| Formula | Symmetry | Theory | Volume per atom [A^3/atom] |
|---|---|---|---|
| C2NiYb | Amm2 | r²SCAN | 11.9 |